DFT results

| Formula | Space group | Case | Functional | Result |
|---|---|---|---|---|
| ZrTiFe2H2 | Amm2, no. 38 | - | MACE-MPA-0 (machine-learned potential) | lowest optical phonon at the zone centre (negative if imaginary) 102.3 cm⁻¹ |
| AlSe | C2/m, no. 12 | two-dimensional (2D) nanosheet, 2-layer stack | PBE0@PBE | electron affinity 2.91 eV |
| Fe2CoPt (0 1 0) surface | Immm, no. 71 | thickness t = 4.3 Å | GGA-PBE | work function 5.02 eV |
| HfSiC2 (11-20) surface | R3m, no. 160 | thickness t = 6.6 Å | PBE0@PBE | theoretical smallest direct gap 2.355 eV |